DFT results

W (110), bare, reaction Mo(NMe2)4 → C8H23MoN4* + H* (by C-H scission; Mo(NMe2)4 = tetrakis(dimethylamido)molybdenum) at a full inhibitor layer of butanethiol (bound by BuSH → C4H9S* + ½ H2; 6.1 per nm²), less one molecule per cell,, A = 1.48 nm², P = 10 Pa | transition-state theory on optB88-vdW//r2SCAN+rVV10 (remark: not checked against measurements; from a constrained structure, not a true saddle; the reference layer relaxed to a lower form; with estimated vibrations) | Arrhenius activation energy of the reaction from the adsorbed state (250 °C) 4.34 eV | log10 of the rate constant of the reaction from the adsorbed state in s⁻¹ (250 °C) -33.2 | log10 of the reaction probability per collision (250 °C) -45.3
hydroxylated (0001) surface of hexagonal La2O3 with 10.0 OH groups per nm², reaction HfCl4 → HfCl3* + Cl* at a full inhibitor layer of butanethiol (bound by BuSH + OH* → C4H9S* + H2O; 5.8 per nm²), less one molecule per cell,, supercell area of 1.20 nm² | ωB97M-V//r2SCAN+rVV10 (remark: not checked against measurements; other bonds change too; the inhibitors move aside, over an unknown barrier; the slab has a lower form; the surface has many forms, and lower ones may exist; the top may be a constrained point on the way into the layer) | transition-state energy (relative to the separated reactants) -0.40 eV | shift of the transition-state energy by the inhibitor (inhibited less uninhibited surface, each at its best site) 2.88 eV
Mo(110), with half a layer of O in threefold hollows (2×1), reaction [C4H9S]* + MoCl5 → Cl* + [C4H9S]MoCl4 at a full inhibitor layer of butanethiol (bound by BuSH → C4H9S* + ½ H2; 5.0 per nm²), 1.82 nm² cell | r2SCAN+rVV10 (remark: not checked against measurements; an unconfirmed saddle) | transition-state energy (relative to the separated reactants) -0.35 eV
bare TiN(100) slab, reaction C8H18O3P* + H2 → OctPO3H2 + H* at a full inhibitor layer of octylphosphonic acid (bound by OctPO3H2 → PC8H18O3* + ½ H2; 5.0 per nm²), supercell area of 1.78 nm² | rev-vdW-DF2//r2SCAN+rVV10 (remark: r2SCAN+rVV10 missed its lab check on layers' densities and losses) | reaction energy (from the separated reactants to the adsorbed products) 1.25 eV | reaction energy (from the separated reactants to the separated products) 4.13 eV | desorption energy of the gaseous product 2.88 eV
Ir (111), bare, reaction HfCl4 → HfCl3* + Cl* at a full inhibitor layer of aniline (bound by aniline → aniline*; 1.3 per nm²), less one molecule per cell,, supercell area of 1.59 nm² | r2SCAN+rVV10 | reacting Hf-Cl distance at the transition state 3.23 Å | reacting Cl-Ir distance at the transition state 2.53 Å
bare amorphous HfO2, reaction [C6H5N]H* + Ru(EtCp)2 → [C6H5N]Ru(EtCp)* + EtCpH (Ru(EtCp)2 = bis(ethylcyclopentadienyl)ruthenium) at a full inhibitor layer of aniline (bound by aniline → C6H6N* + H*; 1.7 per nm²), 1.19 nm² cell, gas at 10 Pa | transition-state theory on optB88-vdW//r2SCAN+rVV10 (remark: not checked against measurements; crowded by its periodic images; one patch of a glass that a learned potential made; with estimated vibrations) | log10 of the net rate per site in s⁻¹, ignoring competing reactions (150 °C) -24.4 | log10 of the net rate per site in s⁻¹, ignoring competing reactions (250 °C) -19.8 | log10 of the net rate per site in s⁻¹, ignoring competing reactions (350 °C) -16.7
β-Si3N4(0001) with 6.0 OH and 6.0 NH per nm², carrying the product of O-H* + MoCp2H2 → O-MoH(C5H5)2* + H2, reaction MoH(C5H5)2* + H2 → MoH2(C5H5)* + CpH, supercell area of 1.50 nm² | ωB97M-V//r2SCAN+rVV10 (remark: not checked against measurements; the gaseous product is hardly bound there; the slab has a lower form) | reaction energy (from the separated reactants to the adsorbed products) 2.59 eV
AlN(0001), with NH2 on three in four of the top Al atoms and NH3 on the rest, carrying the product of N-H* + MoO2(acac)2 → N-MoO(OH)(acac)2*, reaction MoO(OH)(acac)2* + H2 → MoHO(OH)(acac)* + Hacac, A = 1.00 nm², P = 10 Pa | transition-state theory on optB88-vdW//r2SCAN+rVV10 (remark: not checked against measurements; an unconfirmed saddle; the adsorbed and transition states count from slightly different forms of the surface; the polar slab has an unscreened field; the precursor's own reaction is doubtful; the saddle covers only part of the step; with estimated vibrations) | log10 of the net rate per site in s⁻¹, ignoring competing reactions (150 °C) -7.3 | log10 of the net rate per site in s⁻¹, ignoring competing reactions (250 °C) -5.1 | log10 of the net rate per site in s⁻¹, ignoring competing reactions (350 °C) -3.7 | log10 of the net rate per site in s⁻¹, ignoring competing reactions (450 °C) -2.6
bare Ru(0001) versus 4H-SiC(0001), with one H on each top Si atom, initial uptake of tricarbonyl(trimethylenemethane)ruthenium with no inhibitor, under 10 Pa of precursor | transition-state theory on r2SCAN+rVV10 (no better than guessing on published processes) (remark: this method missed its lab check on sticking probabilities; first steps on ideal surfaces, not a film's selectivity; this approach missed its lab check on selectivity; uptake on Ru(0001) may be too high) | log10 of the uptake rate on Ru(0001) over that on H-terminated SiC (150 °C) 22.9 | log10 of the uptake rate on Ru(0001) over that on H-terminated SiC (250 °C) 19.1 | log10 of the uptake rate on Ru(0001) over that on H-terminated SiC (350 °C) 16.4
H-covered Si0.5Ge0.5(100)-(2×1) in which both atoms of every dimer carry one H each, reaction Ge-H* + MoO2Cl2 → Ge-MoO2Cl* + HCl, A = 1.22 nm², P = 10 Pa | transition-state theory on HSE06-D3(BJ)//r2SCAN+rVV10 (remark: r2SCAN+rVV10 missed its lab check on sticking probabilities; one random arrangement of the alloy; with estimated vibrations) | log10 of the net rate per site in s⁻¹, ignoring competing reactions (150 °C) -5.2 | log10 of the net rate per site in s⁻¹, ignoring competing reactions (250 °C) -4.1 | log10 of the net rate per site in s⁻¹, ignoring competing reactions (350 °C) -3.4 | log10 of the net rate per site in s⁻¹, ignoring competing reactions (450 °C) -2.9
bare amorphous Al2O3, tricarbonyl(trimethylenemethane)ruthenium adsorbed on a full inhibitor layer of aniline (bound by aniline → C6H6N* + H*; 2.7 per nm²), less one molecule per cell,, 1.11 nm² cell | r2SCAN+rVV10 (remark: one patch of a glass that a learned potential made) | shortest distance from the molecule's O to the surface's Al 2.42 Å | height of the precursor's Ru above the undisturbed layer's top heavy atom -1.2 Å | net Bader charge of the adsorbed molecule -0.04 e
methylated amorphous SiO2 (a model of SiOCH), with 2.8 Si-CH3 and 1.4 OH per nm², reaction O-H* + CCTBA → O-Co2(CO)6(C6H10·H)* (CCTBA = dicobalt hexacarbonyl tert-butylacetylene), 1.45 nm² cell | rev-vdW-DF2//r2SCAN+rVV10 (remark: not checked against measurements; one patch of a glass that a learned potential made; the slab may have a lower form) | reaction energy (from the separated reactants to the adsorbed products) 0.35 eV